Within r²SCAN+rVV10//rev-vdW-DF2, the conversion of adsorbed CH2 and adsorbed oxygen into adsorbed CH and adsorbed OH on Ru(0001) (remark: the same calculation in rev-vdW-DF2 missed its lab check) is found to have an activation barrier from the separately adsorbed reactants of 1.40 eV. the conversion of adsorbed CH3C(O)CHCHCHCH and adsorbed oxygen into adsorbed CH2C(O)CHCHCHCH and adsorbed OH on Rh(111) was studied in optB88-vdW//rev-vdW-DF2 (remark: the same calculation in rev-vdW-DF2 missed its lab check; the barrier may be too low, as DFT didn't follow the whole path), where its activation barrier from the separately adsorbed reactants equals 1.08 eV. the conversion of adsorbed MoO2(CH3)I and adsorbed hydrogen into adsorbed MoO2I and adsorbed CH4 on Mo(321) was studied in optB88-vdW//rev-vdW-DF2 (remark: the same calculation in rev-vdW-DF2 missed its lab check; only an estimate, as no saddle converged), where its activation barrier from the separately adsorbed reactants equals 1.55 eV.